Simulation summary

- Cu2 Mg1 (I4/mmm), +3% [100] uniaxial strain: PW91 N(E) within ~0.2 eV of E_F 0.322 states/eV per atom, avg. Fermi velocity v_F 10.40 10⁵ m/s
- Ge1 O12 Si4 Sn1 (C2), (001) in-plane biaxial strain of +2%: DFT-PBE (remark: doubtful) hole effective mass m_h* harmonically averaged over directions 3.382 m₀